First-principles data

* Al2S2Se [#109]: DFT-r2SCAN volume 25 Å³/atom